Computed values

Nb2CoIrSi2 (P-4m2)
functional: GGA-PBEsol
m_h* (harmonic average over directions): 0.425 m₀

Ir₃Pd (Pmmn, No. 59), using the Co₃Pd cell parameters
functional: PET-OMat-S (machine-learned potential)
arithmetic mean of the Voigt and Reuss shear moduli: 221.2 GPa
Hill-averaged Young's modulus: 603.6 GPa
Poisson's ratio (Voigt–Reuss–Hill average): 0.365
v_L (polycrystal): 6.645 km s⁻¹
aggregate shear-wave velocity V_S: 3.067 km s⁻¹
θ_D^el: 448.5 K

Mo₂O₈Zr (P3̄m1, No. 164), +1% strain applied along the [11̄00] axis
functional: AK13
effective mass of electrons: 0.97 m₀

BiSeBr (P3m1)
functional: HSE06+D3
calculated E_g: 1.93 eV
experiment: BiSeBr (Pnma): optical gap = 1.54 eV (light polarised E perpendicular to c)

Cr₅NiSe₈ (P2/m, No. 10)
functional: r²SCAN
calculated density: 5.771 g/cm3
⟨d_NN⟩: 2.532 angstrom
a: 6.398 angstrom
cell parameter along the b axis: 3.659 angstrom
lattice constant c: 11.69 angstrom
∠(a, c) of the conventional cell: 91.11 °

C₂GeSi₃ (C222, No. 21), under 3 GPa
functional: AM05
near-Fermi-level density of states (DOS, window half-width ≈ 0.4 eV): 0.114 states/eV per atom

Ti2AlC MAX phase (P63/mmc), +4.5% biaxial strain in the (10-10) plane, other dimensions held
functional: vdW-DF-C09
near-Fermi-level density of states (DOS, window half-width ≈ 0.2 eV): 0.360 states/eV per atom

Cu₂O₄SnZn (P1̄, No. 2), P1̄-ordered
functional: r²SCAN
heat of formation: -1.29 eV per atom